Simulation summary

hexagonal AcN (space group P63mc, No. 186) by MACE-MPA-0 (machine-learned potential) (remark: without LO-TO splitting) => highest optical phonon frequency at Γ 352 cm⁻¹
monoclinic MgO2Zn (space group Cm, No. 8), -1% biaxial strain in the (010) plane by PBEsol => energy relative to the unstrained structure 1.300 meV per atom, mean biaxial stress (tension positive) -1.615 GPa
monoclinic GeN4Sn2 (space group P21/m, No. 11) by TPSS => electron band mass 0.12 m_0
cubic CdIn4MgSe8 (space group F-43m, No. 216) by PET-OMAD-S (machine-learned potential) (remark: without LO-TO splitting) => highest optical phonon frequency at Γ 236 cm⁻¹
monoclinic GeSi7 (space group Cm, No. 8) by PBEsol => ρ 2.745 g cm⁻³, average nearest-neighbor distance ⟨d_NN⟩ 2.356 Å, lattice constant a 12.81 Å, b-axis length 3.862 Å, lattice parameter c 6.687 Å, ∠(a, c) of the conventional cell 100.0 deg
cubic AgCl6Cs2Y (space group Fm-3m, No. 225) by PBEsol => electron band mass 0.37 m_0
AlB2P3 (space group Fmm2) by rev-vdW-DF2 => ρ 2.062 g cm⁻³, average nearest-neighbor distance ⟨d_NN⟩ 1.921 Å, lattice constant a 3.395 Å, b-axis length 7.367 Å, lattice parameter c 18.23 Å, average distance from the P site to its first coordination shell 1.893 Å
Cl6FeSc, 2D sheet by PBEsol (remark: doubtful) => electron band mass 3.16 m_0
Ge2SeTe, 2D sheet by LDA => conduction band minimum below the vacuum level 3.84 eV
tetragonal Ge2Si (space group I-4m2, No. 119), +2% biaxial strain in the (001) plane, other dimensions held by r2SCAN => calculated energy band gap 0.56 eV
monoclinic As2GaIn3P2 (space group Cm, No. 8), -1.6% biaxial strain in the (010) plane by MACE-MPA-0 (machine-learned potential) => energy relative to the unstrained structure 4.938 meV per atom, mean biaxial stress (tension positive) -1.883 GPa
RuCoB2 (space group I-4m2), on the lattice of FeCoB2 by AM05 => mean density of states in a window of roughly ±0.2 eV centred on E_F 0.574 states/eV per atom